IrZn₂Ge (0001) (#194), 8.2 Å film by r²SCAN => density of states within about 0.2 eV of the Fermi level 0.223 states/eV per atom